{"compound": "amorphous InGaZnO_x (In/Ga/Zn molar ratio 1/3/6)", "system": "O atom (bonded to 1 In, 1 Ga and 2 Zn; 2.86 Å from the defect) at an O vacancy (charge +2; the missing O was bonded to 1 Ga and 2 Zn; nearest metals Zn at 1.8 Å, Ga at 2.4 Å, Zn at 2.5 Å, Zn at 2.7 Å and Ga at 2.8 Å)", "method": "HSE06 on r2SCAN geometries", "remark": "such values missed their lab check; a learned potential made the glass; includes a lasting rearrangement of the glass", "quadrupole coupling C_Q of ¹⁷O [MHz]": 4.78}
{"compound": "single Pb atom adsorbed on graphene", "method": "rev-vdW-DF2", "remark": "the same calculation in r2SCAN+rVV10 missed its lab check on metal adatoms", "adsorption energy from the free atom (negative if bound) [eV]": -0.493}